Simulation summary

PBEsol+DMFT gives Co2PdPt2 in #12 a maximum PM-phase persistent d-shell moment of 1.440 μ_B, a max. instantaneous d moment of 1.853 μ_B and a ratio of the quasiparticle effective mass to the band mass of 3.067.